Formula  Symmetry  System  Method  Remark  Result
monoclinic Ru2TiCrO8  P2/m  -  DFT (PBEsol)  doubtful  formation energy per atom -1.77 eV per atom
orthorhombic Al5Ni3CoRu  Amm2  -  DFT-LDA  doubtful: it includes the strain energy of another functional's geometry  formation energy per atom -0.68 eV per atom
hexagonal WN  P6_3mc  -  DFT (PBEsol)  -  DOS near EF (about ±0.2 eV) 0.673 states/eV per atom; mean Fermi speed 3.993 10⁵ m/s
cubic CdMg3O4  Pm-3m  P = 4.5 GPa  DFT (PBEsol)  -  theoretical E_gap 1.15 eV
HgSnTeSe  -  nanosheet, +0.75% in-plane uniaxial strain perpendicular to the shortest lattice vector  DFT (PBE)  -  strain energy per atom 0.339 meV atom⁻¹; in-plane uniaxial stress (+ tensile, − compressive) 0.356 N/m
W3MoS2Se6  Pm  -  PBE+D3(BJ)  -  shortest Mo–X distance (X in the first shell) 2.409 Å; first-shell Mo bond distance (max.) 2.530 Å
LuAgSe2  P212121  -  DFT-LDA  doubtful: it includes the strain energy of another functional's geometry  formation energy per atom -1.10 eV per atom
tetragonal Al2NiCo  P4/mmm  P = 6 GPa  DFT (PBE)  -  theoretical E_gap 0.00 eV
monoclinic Sn4S7Se  Pm  -  r²SCAN+rVV10  doubtful  CBM effective mass 0.36 mₑ
CdZn3S2Se2  R3m  +2.4% biaxial strain in the (11-20) plane  DFT (r2SCAN)  without LO-TO splitting  highest optical phonon frequency at Γ 318 cm^-1
orthorhombic MoW3Se8  Pmm2  -  HSE06@PBE  -  theoretical E_gap 1.23 eV
orthorhombic SiGe  Pmma  -  DFT (PBE)  -  unit-cell edge length a 3.958 Å; lattice constant b 3.963 Å; unit cell dimension c 5.593 Å; calculated density 3.812 g/cc; average nearest-neighbor distance 2.405 Å; shortest interatomic distance involving Si 2.385 Å
VPtSi  F-43m  on the lattice of VCoSi  DFT (PBEsol)  -  DOS near EF (about ±0.2 eV) 0.836 states/eV per atom; mean Fermi speed 2.525 10⁵ m/s; degree of spin polarisation around EF 14.49 %; Hill-averaged shear modulus GH 50.68 GPa; Young's modulus (Voigt–Reuss–Hill average) 146.2 GPa; elastic constant C11 473.6 GPa
rhombohedral Ni3PtCo3  R3m  uniaxial strain ε = +2% along [0001]  PET-OMat-S (machine-learned potential)  -  cell volume per atom 11.9 A^3/atom
rhombohedral ZnHgS2  R3m  -  DFT-LDA  -  cell volume per atom 21.4 A^3/atom
trigonal Zn3S2Se  P3m1  P3m1-ordered, unlike-pair fraction 33%  PET-OMat-S (machine-learned potential)  -  formation energy per atom -0.77 eV per atom